crystal  space group  system  theory  remark  result
Ti2N  P42/mnm  Fe migration by the interstitial mechanism  r2SCAN  -  Fe magnetic moment at the saddle point 0.86 μB; saddle-point relaxation volume 9.9 Å3; shortest Fe–Ti separation in the transition-state geometry 2.07 Å; shortest Fe–N separation in the transition-state geometry 2.18 Å
monoclinic hafnium oxide  -  pair made of a Nb-for-Hf substitution and an O-site vacancy, charge +2, spin 1/2, on the O site with 3 Hf at a mean 2.08 Å, about C1 symmetry, nucleus: O with 3 Hf at 2.17 to 2.24 Å and 1 Nb at 2.18 Å, 2.18 Å from the atom with the most spin  r²SCAN on HSE06 geometries  in a test radical the isotropic part was over 25% off the all-electron value  Fermi contact hyperfine coupling a$_{iso}$ of ¹⁷O -8.32 MHz; anisotropic ¹⁷O hyperfine coupling constant b (A∥ = a + 2b) -2.29 MHz
(10$\bar{1}$0) slab in vacuum with 6 cation layers cleaved from bulk wurtzite AlN (space group P6_3mc)  -  3×2 cell, bare, doped with 1 Ga for Al per 92 Å² cell, dopants in the outermost cation layer  r²SCAN+rVV10  this method missed its lab check  energy change on moving Ga from the film's middle to the site, negative if favorable -0.337 eV per Ga
Mo(110)/wz-Al$_{0.67}$Sc$_{0.33}$N(0001)/Mo(110) heterostructure under short-circuit conditions  -  8 cation planes thick, ordered alloy with zigzag chains of the rarer cation, bcc Mo strained to fit the film, single domain, with 1/3 F added for each outermost cation at its top interface, polarized toward the top interface  r²SCAN+rVV10  not checked against measurements  change in electron barrier height at the top interface relative to the stoichiometric interface -0.05 eV
AlN (aluminum nitride)  -  Ca-for-Al substitution, charge 0, spin 1/2, about Cs symmetry, nucleus: Al with 4 N at 1.86 to 1.94 Å, 1.94 Å from the atom with the most spin  DD-PBE0 on HSE06 geometries  the isotropic part lacks core polarization  ²⁷Al Fermi contact coupling A$_{iso}$ -21.4 MHz; axial part b of the aluminum-27 hyperfine interaction (A∥ = A$_{iso}$ + 2b) 0.93 MHz
aluminum (110) (clean starting surface, added fluorine coverage 8.9 nm⁻²)  -  recoil ejection of AlF from the surface, kick along the outward normal to the group AlF as a whole, which has 4 Al-F and 1 Al-Al bonds to the surface and whose Al lies 1.43 Å below the highest atom, 0.90 nm² cell at 0 K, one trajectory after a recoil of 11.63 eV  r²SCAN molecular dynamics  -  net restoring force F acting on the recoiling AlF at 7.77 fs 4.84 eV/Å; net restoring force F acting on the recoiling AlF at 15.92 fs 5.27 eV/Å; net restoring force F acting on the recoiling AlF at 26.68 fs 2.96 eV/Å; net restoring force F acting on the recoiling AlF at 37.68 fs 2.34 eV/Å; net restoring force F acting on the recoiling AlF at 50.56 fs 2.04 eV/Å; net restoring force F acting on the recoiling AlF at 65.28 fs 1.66 eV/Å
wurtzite Zn$_{0.67}$Mg$_{0.33}$O(0001) capacitor with Ti(0001) electrodes under short-circuit boundary conditions  -  8 cation planes thick, ordered alloy with zigzag chains of the rarer cation, hcp Ti strained to fit the film, single domain  spin-polarized r²SCAN+rVV10 on geometries relaxed without spin  the same calculation in r2SCAN+rVV10 missed its lab check; an electrode reconstructed; an interface reacted; a band edge is near the Fermi level in r2SCAN+rVV10, so carriers may spill into the film; includes any change in the interface's bonding  ΔΦ$_B$ for electrons (P away from electrode − P toward electrode) -0.27 eV
V_Ga near the SiO$_2$/Al$_{0.25}$Ga$_{0.75}$N interface on the polar faces of Al$_{0.25}$Ga$_{0.75}$N  -  0.8 Å into the Al0.25Ga0.75N from interface 1, the metal face, (0001), of Al0.25Ga0.75N against SiO2, at a site bonded to 3 N + 1 O  r2SCAN  one site in one model; a metastable level in HSE06; includes a wider rearrangement of the stack; not converged with the cell's size; the same calculation in HSE06 missed its lab check  thermodynamic charge transition level ε(0/-1) referenced to the Al$_{0.25}$Ga$_{0.75}$N valence band maximum 1.62 eV; thermodynamic charge transition level ε(-1/-2) referenced to the Al$_{0.25}$Ga$_{0.75}$N valence band maximum 1.34 eV
pristine Mo(110)  -  one impact of a neutral 35 eV Ar atom, incident along the normal, aimed at a point 0.1 Å from the middle of the widest gap between the top atoms, on a line that passes 1.56 Å from Mo at the top and 1.72 Å from Mo at the top, slab at 0 K, at the moment of the greatest force on the projectile  PBEsol on r²SCAN geometries  not checked against measurements; one trajectory, not a mean  relative potential energy (reference: substrate at rest, projectile far from the surface) 16.14 eV
monoclinic (P21/c) Hf0.5Zr0.5O2 with Ti on 12.5% of the cation sites  -  clamped to the polar phase's (111) plane at +2% biaxial strain, in its own lowest orientation, one quasi-random Hf14Zr14Ti4O64 cell  HSE06 on r²SCAN+rVV10 geometries  not checked against measurements  HOMO energy relative to the polar Pca2_1 film, anion-aligned -0.07 eV; CBM relative to the polar Pca21 film's CBM, anion-aligned 0.05 eV
OH-terminated α-cristobalite SiO$_2$(101) with 4.9 single Si-OH groups per nm²  -  band of the bend of OH bonded to Si (mixed with the Si-O stretch of OH bonded to Si; motion of the slab's own bonds; the lower in wavenumber of 2 such; one mode per cell) at the reacting site before the step O-SiMe3* + MoO2Cl2 → O-MoO2Cl* + SiMe3Cl (earlier: SiMe3(NMe2) binds at O-H and loses NMe2 as HNMe2), 1.6 nm² cell  rev-vdW-DF2  such values missed their lab check in r2SCAN+rVV10  harmonic frequency 866 cm-1
gas-phase insertion pathway from BCl$_3$ + SiHCl to BCl$_2$SiHCl$_2$  -  -  r²SCAN-D4//ωB97X-D3(BJ)  -  heat of reaction ΔH at 298 K -207.3 kJ mol⁻¹